Calculated properties

When SnP3O9 in P-6c2 is calculated with r²SCAN shifted to the HSE06 gap, the ordinary refractive index at 589 nm is 1.65 and the refractive index at 589 nm for light polarized along c is 0.00.

When Rb2PbZnO4 (rubidium lead zinc oxide) in I-4, tetragonal is calculated with r²SCAN shifted to the HSE06 gap, the ordinary refractive index at 589 nm is 2.12 and the refractive index at 589 nm for light polarized along c is 2.17.

When RbAgBrF in P-6m2, hexagonal is calculated with r²SCAN+rVV10 shifted to the HSE06 gap, the ordinary refractive index at 589 nm is 1.90 and the refractive index at 589 nm for light polarized along c is 1.75.

When OsC4O4Cl2 in C2/c is calculated with r²SCAN+rVV10 shifted to the HSE06 gap, the refractive index nb at 589 nm is 1.90, the refractive index at 589 nm for light polarized nearly perpendicular to the ab plane is 1.91 and the refractive index n at 8° from [100] (λ = 589 nm) is 1.95.

When K2AlF5·H2O in Cmcm is calculated with r²SCAN shifted to the HSE06 gap, the refractive index at 589 nm for light polarized along a is 1.39, the refractive index nb at 589 nm is 1.40 and the refractive index at 589 nm for light polarized along c is 1.41.

We ran r²SCAN+U shifted to the HSE06 gap on Pb4MnSb3O13 in Cm, monoclinic and found that its refractive index at 589 nm at 27° to the c axis is 2.31, its refractive index n at 12° from [100] (λ = 589 nm) is 2.36 and its refractive index n at 14° from [010] (λ = 589 nm) is 2.36.

We ran r²SCAN shifted to the HSE06 gap on KDy(SeO4)2 in P-3, trigonal and found that its ordinary refractive index at 589 nm is 1.64 and its refractive index at 589 nm for light polarized along c is 1.67.

When Tl3Pm2TbTe6 in C2/m is calculated with r²SCAN+rVV10 shifted to the HSE06 gap, the refractive index nb at 589 nm is 3.54, the refractive index at 589 nm for light polarized along a is 3.54 and the refractive index at 589 nm normal to the ab plane is 3.57.

We ran r²SCAN+rVV10 shifted to the HSE06 gap on BaAg2SiTe2Se2 in C2 and found that its refractive index n at 19° from [100] (λ = 589 nm) is 2.84, its refractive index at 589 nm at 21° to the c axis is 3.16 and its refractive index nb at 589 nm is 3.17.

We ran r²SCAN+U shifted to the HSE06 gap on Li2Ni3RhO8 (lithium nickel rhodium oxide) in C2/m, monoclinic and found that its refractive index at 589 nm at 13° to the c axis is 1.53, its refractive index nb at 589 nm is 3.06 and its refractive index n at 48° from [100] (λ = 589 nm) is 3.53.

We ran r²SCAN+rVV10 shifted to the HSE06 gap on La2CuGaSe5 in Cmc21 and found that its refractive index at 589 nm for light polarized along a is 3.33, its refractive index nb at 589 nm is 3.15 and its refractive index at 589 nm for light polarized along c is 3.28.

We ran r²SCAN+U+rVV10 shifted to the HSE06 gap on PbCoBr4 in Cmcm and found that its refractive index at 589 nm for light polarized along a is 2.07, its refractive index nb at 589 nm is 2.14 and its refractive index at 589 nm for light polarized along c is 2.17.

We ran r²SCAN+U shifted to the HSE06 gap on NiMn2V3(PO4)6 in R3, rhombohedral and found that its ordinary refractive index at 589 nm is 2.01 and its refractive index at 589 nm for light polarized along c is 2.07.

We ran r²SCAN+U shifted to the HSE06 gap on Cu2NiTeO6 in I2_12_12_1, orthorhombic and found that its refractive index at 589 nm for light polarized along a is 2.20, its refractive index nb at 589 nm is 2.20 and its refractive index at 589 nm for light polarized along c is 2.23.

When NpCl4 (neptunium chloride) in I4_1/amd, tetragonal is calculated with r²SCAN+rVV10 shifted to the HSE06 gap, the ordinary refractive index at 589 nm is 2.18 and the refractive index at 589 nm for light polarized along c is 2.05.

When CsReCl4 (cesium rhenium chloride) in Ama2, orthorhombic is calculated with r²SCAN+rVV10 shifted to the HSE06 gap, the refractive index at 589 nm for light polarized along a is 1.63, the refractive index nb at 589 nm is 1.67 and the refractive index at 589 nm for light polarized along c is 2.15.